Simulation summary

r2SCAN+rVV10 with HSE06 band edges gives MoSe2(0001)/InP(111)A, lattice match 3 a ΔEv (MoSe2 relative to InP) of -0.473 eV and a ΔEc (MoSe2 relative to InP) of -0.453 eV. r2SCAN+rVV10 predicts that trigonal Pr2O3(0001) with an Al(111) overlayer has a shortest interatomic distance across the interface of 1.82 angstrom and an interface dipole of 1.14 eV. HSE06 + SOC gives the junction between Zn0.375Cd0.625Se and Hg0.5Zn0.375Cd0.125Se, coherently strained to (001)-oriented InP a ΔEc (Hg0.5Zn0.375Cd0.125Se relative to Zn0.375Cd0.625Se) of -0.642 eV, a ΔEv (Zn0.375Cd0.625Se relative to Hg0.5Zn0.375Cd0.125Se) of -0.259 eV, a calculated band gap of Zn0.375Cd0.625Se of 1.62 eV and a calculated band gap of Hg0.5Zn0.375Cd0.125Se of 0.717 eV. r2SCAN+rVV10 with HSE06 band edges predicts that P-4m2 Ga2AsP(112) [zincblende (110)] on P-4m2 Si3Ge(112) [diamond structure (110)] has a ΔEv (Ga2AsP relative to Si3Ge) of -0.293 eV and a ΔEc (Ga2AsP relative to Si3Ge) of 0.642 eV. r2SCAN+rVV10 with HSE06 band edges gives InSb(110) contacted by VIr3(110) (remark: this method failed a lab check: a barrier's change between two metals on one substrate) an electron injection barrier of -0.176 eV and a hole injection barrier of 0.265 eV. r2SCAN+rVV10 predicts that Sn(110) with a LiPd(10-10) overlayer, lattice match 2 has a separation work of 2.53 J m⁻², a shortest interatomic distance across the interface of 2.67 angstrom and a ΔΦ (LiPd relative to Sn) of -0.0245 eV. r2SCAN+rVV10 predicts that the (10-10) surface of Hf3Ta2Ge3 in P63/mcm has a surface energy γ of 2.26 J m⁻². r2SCAN+rVV10 predicts that Sm2O2Se(01-11) with a Pt(100) overlayer has a shortest interatomic distance across the interface of 2.14 angstrom and an interface dipole of 1.62 eV. r2SCAN+rVV10 predicts that t-HfO2(001) with a Ti(0001) overlayer (remark: this method failed a lab check: work of separation) has a separation work of 3.23 J m⁻². r2SCAN+rVV10 with HSE06 band edges gives Pnma Ni2Si(100) on P-4m2 AlGaAs2(001) [zincblende (100)] (remark: this method failed a lab check: a barrier's change between two metals on one substrate) an electron injection barrier of 1.15 eV and a hole injection barrier of 0.595 eV. r2SCAN+rVV10 with HSE06 band edges gives SrMg2Bi2(10-11)/SrTiO3(110) a ΔEv (SrMg2Bi2 relative to SrTiO3) of 3.66 eV and a ΔEc (SrMg2Bi2 relative to SrTiO3) of 0.886 eV. r2SCAN+rVV10 predicts that double-layer TcO3F (remark: this method failed a lab check: normal stiffness) has a normal stiffness Kn of 61.6 GPa/nm. r2SCAN+rVV10 gives P63/mmc InGaO3(10-12) on I-42d AgGaSe2(110), fit 2 a separation work of 1.04 J m⁻², a shortest interatomic distance across the interface of 1.81 angstrom and an interface dipole of 0.329 eV. r2SCANh predicts that NiTeO4 in P21/c has a magnetic moment of 0.00 Bohr magnetons per atom. r2SCAN+rVV10 gives TiAl3(001) with a TiB2(0001) overlayer, lattice match 3 a separation work of 5.51 J m⁻², a shortest interatomic distance across the interface of 2.24 angstrom and a ΔΦ (TiB2 relative to TiAl3) of 1.83 eV. HSE06 with r2SCAN's spin-orbit shift gives MoTeS on Mo0.75W0.25Te2 a calculated band gap of Mo0.75W0.25Te2 of 1.33 eV and a calculated band gap of MoTeS of 1.49 eV.